[r2SCAN] Zr2SiS2 (P4/nmm, No. 129), (001) facet: surface energy = 0.41 J/m²
[r2SCAN] Y3ZrN4 (Cmmm, No. 65), (201) facet: surface energy = 1.21 J/m²
[r2SCAN] spinel MnRh2O4, (331) facet: surface energy = 1.64 J/m²
[r2SCAN+rVV10] LiBiSiS4 (P4/nbm), (110) surface: surface energy = 0.28 J/m²
[r2SCAN] KAu5 (P6/mmm, No. 191), (21-31) facet: surface energy = 0.78 J/m²
[r2SCAN] LaGa3O6 (C2/c, No. 15), (010) facet: surface energy = 1.10 J/m²
[r2SCAN] CdGaAlSiAs4 (Pc, No. 7), (010) facet: surface energy = 0.61 J/m²
[r2SCAN] CaDy2Ta2WN6 (C222_1, No. 20), (001) facet: surface energy = 2.39 J/m²
[r2SCAN+rVV10] Cd4TeSe3 (Pmm2, No. 25), (010) facet: surface energy = 0.43 J/m²
[r2SCAN] GeAs (Pbam), (120) surface (remark: perhaps lowered by a distortion): surface energy = 0.55 J/m²
[r2SCAN] Ag2TaNbO6 (R3, No. 146), (11-23) facet (remark: may be polar): surface energy = 1.08 J/m²
[r2SCAN] CsTlBa2V2O8 (P2_1, No. 4), (20-1) facet: surface energy = 0.46 J/m²
[r2SCAN+rVV10] GeSiH3 (C2/m), (100) surface: surface energy = 0.11 J/m²
[r2SCAN+rVV10] AgHgCdInS4 (I-4, No. 82), (102) facet: surface energy = 0.54 J/m²
[r2SCAN+rVV10] Cs2OTe2 (Cc, No. 9), (130) facet: surface energy = 0.22 J/m²
[r2SCAN] Ta5Ga3C (P6_3/mcm, No. 193), (11-22) facet: surface energy = 2.47 J/m²
[r2SCAN] HfZr3N4 (P-3m1, No. 164), (10-11) facet: surface energy = 2.21 J/m²
[r2SCAN] Ir4Ge3Sb6Te3 (R-3, No. 148), (10-11) facet: surface energy = 0.90 J/m²
[r2SCAN] Rh3PbSn2 (P-62m, No. 189), (11-21) facet: surface energy = 1.38 J/m²
[r2SCAN+rVV10] Tl2CdTaS2 (R3m), (0001) surface: surface energy = 0.40 J/m²
[r2SCAN+rVV10] Ba8PtHf7O24 (P-3m1, No. 164), (10-11) facet: surface energy = 1.42 J/m²
[r2SCAN] Ca2BN2Cl (R-3m, No. 166), (10-17) facet: surface energy = 0.67 J/m²
[r2SCAN] WRe (P4/nmm, No. 129), (001) facet: surface energy = 3.22 J/m²
[r2SCAN] SrMg2Si2 (I4/mmm, No. 139), (112) facet: surface energy = 0.83 J/m²
[r2SCAN] YInO3 (P63cm), (11-20) surface: surface energy = 1.03 J/m²
[r2SCAN] NdPdSb2 (P4/nmm), (103) surface: surface energy = 0.80 J/m²
[r2SCAN] YMnCo4 (P-6m2), (21-30) surface: surface energy = 2.07 J/m²
[r2SCAN] BeB2C2 (Pmmn), (100) surface: surface energy = 1.02 J/m²
[r2SCAN] SrBiGaTiO6 (Pm, No. 6), (010) facet: surface energy = 1.08 J/m²
[r2SCAN+rVV10] In4C6Te5 (P3), (0001) surface: surface energy = 0.14 J/m²
[r2SCAN] Ta2NbB2 (Cmmm, No. 65), (201) facet: surface energy = 3.39 J/m²
[r2SCAN] Zn4BeS5 (I-4m2, No. 119), (116) facet: surface energy = 0.66 J/m²